First-principles data

r2SCAN gives the cobalt aluminum silicide Co2AlSi2 (P-3m1) a formation energy of -0.45 eV atom⁻¹. HSE06 + SOC predicts that n-type conduction in Sr2AgO2F (R-3m) has a S at carrier concentration 1e+18 cm⁻³ and T = 300 K of -463 μV K⁻¹, a S at carrier concentration 1e+19 cm⁻³ and T = 300 K of -269 μV K⁻¹, a S at carrier concentration 1e+20 cm⁻³ and T = 300 K of -103 μV K⁻¹ and a S at carrier concentration 1e+21 cm⁻³ and T = 300 K of -29 μV K⁻¹.